Computed values

one carbon atom introduced into the amorphous Ta2N structure, in one cell, at the most stable site, with nearby atoms Ta 2.18, Ta 2.21, Ta 2.29, Ta 2.41, Ta 2.43, Ta 2.53, Ta 2.73 Å away; r²SCAN (remark: a most stable site has a host atom moved to another place, and a lower one may have been missed; a learned potential made the glass); C Bader charge: -1.80 e; approximate partial molar volume of carbon (per atom): 1.1 Å3; greatest distance moved by a host atom (one of the nitrogen atoms): 2.83 angstrom
reaction Hf(CH3O)(MeCp)2(CH3)* → Hf(cyclo[C(CH2)CHCHCHCH])(CH3O)(MeCp)(CH3)* + H* on Si-terminated HfSi(210) (axes b < c < a); harmonic transition-state theory on optB88-vdW//rev-vdW-DF2 (remark: the same calculation in rev-vdW-DF2 missed its lab check on barriers; an adsorbate's ring lies on the surface, and has nearly left its metal); base-10 logarithm of the per-site reverse rate constant in s⁻¹ at 300 °C and unit coverages: 4.3
hydroxylated monoclinic ZrO2(-111), with 4.5 bridging OH per nm², Cl atom (bonded to Zr of the surface; accepting an H bond from O) of reacted HfCp2Cl2 (split into C10H10ClHf (on O) and Cl (on Zr)), coverage 0.75 per nm²; PBEsol ΔSCF on r²SCAN+rVV10 geometries (remark: not checked against measurements; other products may be lower); core-level Cl 2p3/2 binding-energy shift (relative to Cl bonded to Hf in gaseous HfCp2Cl2): -1.64 eV
the aqueous conversion of [Ru(C2H3O2)2(OH)(H2O)3] (octahedral, doublet, ligand bound by 2 carboxyl O) to [Ru(C2H3O2)2(OH)(H2O)] (octahedral, doublet, ligand bound by 4 carboxyl O), balanced by liquid water; ligand, in any protonation state: acetate; r²SCAN-D4/SMD//B3LYP-D4 with no outer waters (remark: not checked against measurements); standard free energy change ΔG° at 25 °C: 17.4 kJ/mol
monoclinic hafnium oxide in P2_1/c, Ti_Hf–N_i, overall spin moment 0 μB when the defect charge is +1, 1 μB when it is 0, metastable arrangement when it is 0; HSE (remark: one charge is never the lowest (negative U); the host also self-traps holes; such energies were too low in their lab check); Eem^vert (h⁺ capture, initial q = 0): 2.63 eV; vertical photoionisation energy for hole release from charge state +1: 4.54 eV
Mo(110)-(2×1)-O (θ = 1/2, 3-fold hollow sites), C atom (bonded to 3 H and N; one of 4 alike) of intact adsorbed Hf(NEtMe)4, coverage 0.55 × 10¹⁴ cm⁻²; r²SCAN ΔSCF on r²SCAN+rVV10 geometries (remark: its lab check passed, but had no case like this; at best metastable, as a reacted form is lower); C 1s binding energy (referenced to the Fermi level, calibrated to one measured line): 284.96 eV
gas-phase dissociation NbO(OH)(OiPr)2 → Nb(OH)(OiPr)2 + O; PBE0-D3(BJ)//ωB97X-D3(BJ) (remark: not checked against measurements; a ground state's spin is unsure); ΔE_diss(0 K): 7.74 eV
TiN(111) where the next N layer is entirely O, one in three of which bears H, reaction O-H* + TiCl4 → O-TiCl3* + HCl (first ligand exchange), 0.93 nm² simulation cell; r²SCAN+rVV10 (remark: a structure isn't fully relaxed); TS distance between the H and Cl atoms that become bonded: 1.33 angstrom; TS distance between the Ti and O atoms that become bonded: 1.86 angstrom; R(O-H) in the transition-state geometry, bond broken: 1.66 angstrom; R(Ti-Cl) in the transition-state geometry, bond broken: 3.19 angstrom; lower-bound estimate of the transition structure's imaginary frequency: 75 cm⁻¹
α-cristobalite SiO2(101) surface with 4.9 single silanol groups per nm², band of the torsion of OH bonded to Si (one mode per cell) at the reacting site after the step O-SiMe3* + ZrCp(NMe2)3 → O-Zr(C5H5)(NMe2)2* + SiMe3(NMe2) (earlier: SiMe3(NMe2) binds at O-H and loses NMe2 as HNMe2), slab model with a cell area of 1.6 nm²; rev-vdW-DF2 (remark: not checked against measurements; the product may have lower forms); per-cell infrared absorption intensity for light polarized normal to the surface: 39 km/mol
Zn2SnO4 (P4122) with Zr on 12.5% of the Sn sites (1.5×10²¹ cm⁻³), periodic array of neutral dopants, at the undoped r2SCAN lattice, no spin-orbit coupling; LAK on r²SCAN geometries (remark: not checked against measurements); CB group velocity divided by that of the pristine host, corrected for supercell folding and taken at the level one electron per impurity atom would reach: 1; unfolded conduction band (CB) weight at the Fermi level for an electron density equal to the dopant density: 94 %; fraction of conduction-band weight on zirconium at the level one electron per dopant would fill to: 0.9 %; projected weight of the undoped conduction band on the atom to be replaced, at the level one electron per dopant would reach: 2.8 %
copper in Fm-3m, interstitial H paired with Ir substituting for Cu, 108-site supercell, pair separation 4.00 Å, 1 common host neighbor, H coordinated by 6 Cu; r²SCAN; minimum H-Cu distance: 1.80 angstrom
vapor-phase BCl3 addition to MoOCl3 producing Mo(BCl2O)Cl4; PBE0-D3(BJ)//ωB97X-D3(BJ) (remark: not checked against measurements); ΔrH(298 K): -36.5 kJ/mol